According to r2SCAN+rVV10, the reaction N-GaMe2* + NH3 + NH3 → N-GaMe(NH2)* + CH4 + NH3 (co-reactant's ligand exchange; following N-H* + GaMe3 → N-GaMe2* + CH4; the grafted Ga is bonded to one N and one NH2 of the surface) on GaN(10-10) passivated with one NH2 group per top-layer Ga and one H atom per top-layer N (simulation cell of area 0.99 nm²) has a Ga–N interatomic distance for the new bond in the product structure of 1.85 Å.